{"formula": "hexagonal TaNbSe2Te2", "sg": "P-6m2", "case": "selenium-site arsenic (As_Se), 1 in 8", "xc": "DFT-PBE", "electronic density of states near the Fermi level (within about 0.4 eV) [states/eV per atom]": 0.686}
{"formula": "NbMo3C2N2", "sg": "P3m1", "case": "B substituting for C (next to 6 Mo), 1 in 8", "xc": "DFT (LDA)", "electronic density of states near the Fermi level (within about 0.4 eV) [states/eV per atom]": 0.312}
{"formula": "(11-20)-oriented NiAs-type CrSb surface", "case": "4.0 Å film", "xc": "DFT-PBE", "electronic density of states near the Fermi level (within about 0.4 eV) [states/eV per atom]": 0.510, "spin polarization around the Fermi energy [%]": 65.62, "largest local spin magnetic moment μ_spin [Bohr magnetons]": 3.161}
{"formula": "trigonal TaSiC2", "sg": "P3m1", "case": "carbon-site phosphorus (P_C) (next to 3 Si and 1 Ta), 25% P", "xc": "DFT-PBE", "electronic density of states near the Fermi level (within about 0.4 eV) [states/eV per atom]": 0.257}
{"formula": "6R-CaSi2", "sg": "R-3m", "case": "Sn substituting for Si (site 1 of 2), 1 in 16", "xc": "DFT (r2SCAN)", "remark": "doubtful", "electronic density of states near the Fermi level (within about 0.4 eV) [states/eV per atom]": 0.146}
{"formula": "trigonal AuCuSnBi", "sg": "P3m1", "xc": "DFT (r2SCAN)", "electronic density of states near the Fermi level (within about 0.4 eV) [states/eV per atom]": 0.384}
{"formula": "bcc Pd", "xc": "MS2", "electronic density of states near the Fermi level (within about 0.4 eV) [states/eV per atom]": 1.167}
{"formula": "trigonal Si2CGe", "sg": "P3m1", "case": "neutral germanium-on-silicon antisite (Ge_Si) (site 5 of 6), 36-atom cell", "xc": "GFN1-xTB (tight binding)", "electronic density of states near the Fermi level (within about 0.4 eV) [states/eV per atom]": 0.146}
{"formula": "NiSi2", "sg": "Fm-3m", "xc": "DFT-PBEsol", "electronic density of states near the Fermi level (within about 0.4 eV) [states/eV per atom]": 0.271}
{"formula": "RuNbO4", "sg": "F222", "xc": "DFT (r2SCAN)", "remark": "doubtful", "electronic density of states near the Fermi level (within about 0.4 eV) [states/eV per atom]": 0.308, "spin polarization around the Fermi energy [%]": -61.64}
{"formula": "tetragonal Re2Al", "sg": "I4/mmm", "case": "neutral missing rhenium atom (v_Re), 27-atom cell", "xc": "DFT-PBE", "electronic density of states near the Fermi level (within about 0.4 eV) [states/eV per atom]": 0.476}
{"formula": "orthorhombic MoReS2Te2", "sg": "Imm2", "case": "neutral missing sulfur atom (v_S) (next to 1 Mo and 2 Re), 24-atom cell", "xc": "DFT-PBE", "electronic density of states near the Fermi level (within about 0.4 eV) [states/eV per atom]": 0.469}